Simulation summary

monoclinic (P21/c) HfO2 with Ni on 3.12% of the cation sites and compensating vacancies on 1.56% of the O sites, stress-free, one quasi-random Hf31NiO63 cell
functional: r2SCAN+rVV10
mass density ρ: 10.012 g cm⁻³
effective frequency of the polar lattice vibrations: 342 cm^-1